First-principles data

compound	symmetry	theory	result
Ta2BC	R-3m	r²SCAN	bulk modulus 301 GPa
GaC3NH12	R3m	r2SCAN+rVV10	magnetization M 0.0 Bohr magnetons per atom